Simulation summary

1. Ga4Hg3PdBa2 (No. 115): WC (remark: doubtful: it includes the strain energy of another functional's geometry) formation energy from the elements -0.48 eV per atom